First-principles data

Formula; Space group; System; Functional; Energy released on O₂ uptake [eV per molecule]; First-step O₂ uptake by mass [%]
Nb3WIr2Pt6; Pmm2; species: O2; DFT (r2SCAN); 7.24; 1.1
tetragonal AlMn₉; P4/nmm; species: O2; DFT (r2SCAN); 10.04; 4.6
orthorhombic NiPtV; Imm2; species: O2; DFT (r2SCAN); 7.77; 2.6
trigonal AlSc₇; P3̄m1; species: O2; DFT (r2SCAN); 13.29; 4.7